Simulation summary

Compound; Case; Theory; Remark; Result
AlN(0001), with NH2 on three in four of the top Al atoms and NH3 on the rest; "band of the antisymmetric deformation of NH3 bonded to Al (mixed with the scissor of NH2 bonded to Al; 7 modes per cell), 1.0 nm² cell"; GGA-PBEsol; "not checked against measurements; the slab has an unscreened polarization field; rough, from few k-points"; in-plane IR intensity per cell (x + y) 27 km/mol
diamond C(111):H surface (one H per top-layer C); "band of the skeletal bend at Mo bonded to C, Cl and two O (mixed with the Mo-Cl stretch of Cl bonded to Mo; one mode per cell) at the reacting site after the step C-H* + MoO2Cl2 → C-MoO2Cl* + HCl, 0.9 nm² cell"; r2SCAN+rVV10; "not checked against measurements; the product may have lower forms; less sure, as it couples to atoms that were held"; IR band intensity per simulation cell (electric field along the surface normal) 4.8 km/mol
β-phase Si3N4 (0001) surface with areal densities of 6.0 NH2/nm² and 6.0 NH/nm²; "band of the scissor of NH2 bonded to Si (6 modes per cell) at the reacting site after the step N-MoF5* + N2H4 → N-MoF4(NHNH2)* + HF (earlier: MoF6 binds at N-H and loses F as HF; one surface proton had also moved), 1.5 nm² cell"; rev-vdW-DF2; "not checked against measurements; the product may have lower forms"; IR band intensity per simulation cell (electric field along the surface normal) 110 km/mol
SiO2(101) (α-cristobalite, 4.9 single silanols/nm²); band of the symmetric N-H stretch of NH2 bonded to Mo (one mode per cell) at the reacting site after the step O-MoCl4* + NH3 → O-MoCl3(NH2)* + HCl (earlier: MoCl5 binds at O-H and loses Cl as HCl), 1.6 nm² cell; r2SCAN+rVV10; "not checked against measurements; the product may have lower forms"; IR band intensity per simulation cell (electric field along the surface normal) 0.0 km/mol
hydroxylated α-Al2O3(0001), with 15.3 bridging OH per nm²; "band of the Al-O stretch of OH bonded to two Al and Hf (mixed with the motion of the slab's own bonds; skeletal bend at Al bonded to six O; one mode per cell) at the reacting site before the step O-HfCl3* + H2O → O-HfCl2(OH)* + HCl (earlier: HfCl4 binds at O-H and loses Cl as HCl), 1.4 nm² cell"; rev-vdW-DF2; "not checked against measurements; less sure, as it couples to atoms that were held"; IR band intensity per simulation cell (electric field along the surface normal) 10 km/mol
clean Si(111)-2×2 with adatoms; band of the Si-H stretch of SiH bonded to four Si (one mode per cell) at the reacting site after the step SiH3CH3(g) → SiH2CH3* + H* (at an adatom and the nearest rest atom (bare Si and bare Si)), 1.5 nm² cell; r2SCAN+rVV10; "not checked against measurements; this method's intensities are noisy on Si and Ge, and weak ones by twofold or more; the product may have lower forms"; IR band intensity per simulation cell (electric field along the surface normal) 51 km/mol
otherwise hydrogen-terminated Ge(110) surface; "band of the bend of GeH bonded to three Ge (the lower in wavenumber of 2 such; one mode per cell) at the reacting site after the step GeH3* → GeH* + H2(g) (at two bonded surface atoms (Ge-GeH3 and Ge-H)), 1.4 nm² cell"; rev-vdW-DF2; "not checked against measurements; the product may have lower forms"; IR band intensity per simulation cell (electric field along the surface normal) 0.8 km/mol